DFT results

Compound, Symmetry, Case, Method, Remark, Result
Ga5N2P3, Cm, "neutral Ga vacancy (site 4 of 5), 30-atom cell", GGA-PBEsol, "doubtful: the moment doesn't fit the electron count, so bands are partly filled on this k-mesh", total magnetization of the cell 1.751 Bohr magnetons; largest atomic spin magnetic moment 0.290 Bohr magnetons
CdAg2SiSe4, "I-42m, #121", "Sb_Cd, 1 out of 4", r²SCAN, "doubtful: the moment doesn't fit the electron count, so bands are partly filled on this k-mesh", total magnetization of the cell 0.705 Bohr magnetons; largest atomic spin magnetic moment 0.208 Bohr magnetons
SbSeI (antimony selenoiodide), "P21/c, #14", "Te_I, 1 out of 12", rev-vdW-DF2, doubtful, total magnetization of the cell 0.460 Bohr magnetons; largest atomic spin magnetic moment 0.142 Bohr magnetons
CaMnCl6, -, "neutral Cl vacancy in a sheet, 32-atom cell", GGA-PBEsol, -, total magnetization of the cell 13 Bohr magnetons; largest atomic spin magnetic moment 3.494 Bohr magnetons
Mg2SrH6, "P4/mmm, #123", "v_H^{×} (site 1 of 3), calculated in a cell of 72 atoms", mBJ, -, total magnetization of the cell 1 Bohr magnetons; largest atomic spin magnetic moment 0.028 Bohr magnetons
Sn4S3Se5, P3m1, "P substituting for Se (site 2 of 5), 1 in 15", rev-vdW-DF2, doubtful, total magnetization of the cell 0.104 Bohr magnetons; largest atomic spin magnetic moment 0.020 Bohr magnetons
FeAlF6, P-31c, "neutral Fe-on-Al antisite, 48-atom cell", GGA-PBEsol, doubtful: two programs disagree under PBEsol, total magnetization of the cell 35 Bohr magnetons
Mg2Si, Fm-3m, "Co substituting for Mg, 1 in 16", r²SCAN, "doubtful: the moment doesn't fit the electron count, so bands are partly filled on this k-mesh", total magnetization of the cell 2.778 Bohr magnetons; largest atomic spin magnetic moment 1.981 Bohr magnetons
In6P3AsSb2, "Pm, #6", "v_In^{×} (site 4 of 6), calculated in a cell of 24 atoms", r²SCAN, doubtful, total magnetization of the cell 0.045 Bohr magnetons; largest atomic spin magnetic moment 0.013 Bohr magnetons
SnAg2BeSe4, "I-4, #82", "Bi_Se, 1 out of 16", r²SCAN, -, total magnetization of the cell 1 Bohr magnetons; largest atomic spin magnetic moment 0.210 Bohr magnetons
rhombohedral BiFeO3, R3c, "B substituting for Fe, 1 in 8", GGA-PBEsol, -, total magnetization of the cell 5 Bohr magnetons; largest atomic spin magnetic moment 3.555 Bohr magnetons
Ba2MnO3, C2/c, "Sr substituting for Ba (site 2 of 2), 1 in 8", r²SCAN, not the ground state, total magnetization of the cell 20 Bohr magnetons; largest atomic spin magnetic moment 4.020 Bohr magnetons
CaZrFe4Si4, P4/mmm, "Ge substituting for Si (5-fold site), 1 in 16", HLE17, doubtful, total magnetization of the cell 29.59 Bohr magnetons
NaH4AsO5, "P21/m, #11", "Sn_As, 1 out of 4", r²SCAN, -, total magnetization of the cell 1 Bohr magnetons; largest atomic spin magnetic moment 0.842 Bohr magnetons
SrSnO3 (strontium stannate), "Imma, #74", "W_Sn, 1 out of 6", GGA-PBEsol, "doubtful: the moment doesn't fit the electron count, so bands are partly filled on this k-mesh", total magnetization of the cell 0.676 Bohr magnetons; largest atomic spin magnetic moment 0.290 Bohr magnetons
CdSrSbBr, "R-3m, #166", "H_i^{×}, calculated in a cell of 32 atoms", mTASK, -, total magnetization of the cell 0.999 Bohr magnetons; largest atomic spin magnetic moment 0.188 Bohr magnetons
Ge5Si7, Pmm2, "Co substituting for Si (site 3 of 7), 1 in 28", HSE, -, total magnetization of the cell 1 Bohr magnetons; largest atomic spin magnetic moment 2.012 Bohr magnetons
21R-silicon carbide, -, "Se_Si (site 1 of 7), x_Se = 14.3%", r²SCAN, "doubtful: the moment doesn't fit the electron count, so bands are partly filled on this k-mesh", total magnetization of the cell 0.935 Bohr magnetons; largest atomic spin magnetic moment 0.412 Bohr magnetons
Al2Ni3Co, "P4mm, #99", "Al_Ni^{×} (site 1 of 3), calculated in a cell of 24 atoms", GGA-PBEsol, doubtful, total magnetization of the cell 1.931 Bohr magnetons
ZnTe (zinc telluride), "P6422, #181", "Ti_Zn, 1 out of 12", EV93, -, total magnetization of the cell 2.006 Bohr magnetons; largest atomic spin magnetic moment 1.472 Bohr magnetons
BiAcNa2Se4, "P2/m, #10", "Na_Bi^{×}, calculated in a cell of 32 atoms", HSE, doubtful, total magnetization of the cell 0.000 Bohr magnetons
scheelite-type zirconium orthosilicate, -, "As_Si, 1 out of 4", r²SCAN+D3(BJ)-ATM, -, total magnetization of the cell 1 Bohr magnetons; largest atomic spin magnetic moment 0.187 Bohr magnetons
CuSiO3 (copper metasilicate), "Pmma, #51", "Mg_Si, 1 out of 8", r²SCAN+rVV10, not the ground state, total magnetization of the cell 6 Bohr magnetons; largest atomic spin magnetic moment 0.702 Bohr magnetons
B-niobia, "C2/c, #15", "Zr_Nb, 1 out of 8", r²SCAN+D3(BJ)-ATM, -, total magnetization of the cell 1 Bohr magnetons; largest atomic spin magnetic moment 0.631 Bohr magnetons